First-principles data

Ti3Pt4Bi4 [I-42m], +2% biaxial strain in the (100) plane, other dimensions held / GGA-PBEsol / energy relative to the unstrained cell 12.90 meV/atom / mean in-plane stress, positive in tension 4.524 GPa
blue gold (AuIn2), +3% (110) biaxial strain, out-of-plane dimension fixed / GGA-PBEsol (remark: doubtful) / energy relative to the unstrained cell 17.92 meV/atom
Co2Cu5Al [R-3m], +1.5% uniaxial strain along [0001] / MACE-MPA-0 (machine-learned potential) / energy relative to the unstrained cell 1.689 meV/atom / uniaxial stress, positive in tension 2.953 GPa
RhPt3 [Pm-3m], under biaxial strain of -1.2% in the (001) plane / PET-OMat-S (machine-learned potential) / energy relative to the unstrained cell 2.880 meV/atom / mean in-plane stress, positive in tension -2.714 GPa
Au8Ag [I4/mmm], [110] axis strained by +1%, remaining dimensions unchanged / EAM (force field) / energy relative to the unstrained cell 1.148 meV/atom / uniaxial stress, positive in tension 2.108 GPa
Sc4RhCo2Hg [R-3m], under biaxial strain of -2.4% in the (0001) plane / r²SCAN (remark: doubtful) / energy relative to the unstrained cell 12.17 meV/atom / mean in-plane stress, positive in tension -4.741 GPa
chalcopyrite AgGaSe2, +2.25% [001]/[110] shear strain / vdW-DF3-opt1 / energy relative to the unstrained cell 0.703 meV/atom / shear stress 0.429 GPa
MgHf2Ni9 [P4/mmm], under biaxial strain of +0.8% in the (001) plane / r²SCAN (remark: doubtful) / energy relative to the unstrained cell 1.193 meV/atom